Calculated properties

* MoNaF6 (Fm-3m, No. 225), (0 0 1) face, 4.2 Å slab: r²SCAN+rVV10 computed bandgap energy 0.7 eV
* BaAu2SnS4 (I222): HISS computed direct band gap 2.571 eV, harmonic mean of the directional hole effective masses 0.577 m0